We ran DFT (PBEsol) on wz-AlN:Zn,Zr with 16.7% Zn and 16.7% Zr as percentages of all cation sites ((0001) film, -3% biaxial strain, one Al32Zn8Zr8N48 SQS, lowest-barrier unconstrained switching path found, 48 f.u.) (remark: not checked against measurements) and found that its polarization switching barrier is 62.2 meV per formula unit.